Compound; Symmetry; Case; Theory; Surface energy γ [J/m²]
InAl2Sb3; #44; (010) surface, t_film = 13.5 Å; PET-OMAD-S (machine-learned potential); 0.59